Computed values

1. unsupported (001) nanosheet comprising 2 cationic layers of orthorhombic Pca21-Hf<sub>0.5</sub>Zr<sub>0.5</sub>O<sub>2</sub>, polar c axis, alternating Hf and Zr planes, 2 O per 26 Å² cell on each surface replaced by 2 F apiece, surfaces labeled by the as-cut polarization: r2SCAN+rVV10 (remark: not checked against measurements; the film left that phase as it relaxed, and what it became depends on the search; rough, as the bare film leaves this phase) ΔE<sub>rxn</sub> per O exchanged for 2 F (clean-slab reference, HF consumed, H<sub>2</sub>O formed, negative if favored) -2.544 eV
2. slab model of the tetragonal ZrO<sub>2</sub> (100) surface (P42/nmc, free-standing, 8 cation layers), indexing cell 3.6 Å × 3.6 Å × 5.2 Å, NH<sub>3</sub> uptake of 1 per 37 Å² per side: r2SCAN on r2SCAN+rVV10 geometries (remark: not checked against measurements; it may have no barrier to the lower form; rough, as the bare film leaves this phase; only metastable) energy of adsorption on the initially bare film, per NH<sub>3</sub> (negative when energetically favoured) -0.584 eV